Computed values

Crystal & Space group & System & Method & Result \\
\hline
Sc$_{3}$AgAl$_{2}$ & P4/mmm & same cell size and shape as Sc$_{3}$CuAl$_{2}$ & r2SCAN+rVV10 & density of states within about 0.2 eV of the Fermi level 0.576 states/eV per atom \\
LuCu2 & Fd-3m & - & HSE & density of states within about 0.2 eV of the Fermi level 0.530 states/eV per atom \\
Pt$_{2}$CuIn & I4/mmm & - & LDA (VWN) & density of states within about 0.2 eV of the Fermi level 0.281 states/eV per atom; mean Fermi velocity 9.449 10⁵ m/s \\
AgGa3 & P4/mmm & - & GGA-PBEsol & density of states within about 0.2 eV of the Fermi level 0.372 states/eV per atom; mean Fermi velocity 13.01 10⁵ m/s; elastic constant C11 80.65 GPa; elastic constant C12 67.85 GPa; elastic constant C13 67.03 GPa; elastic constant C33 77.03 GPa \\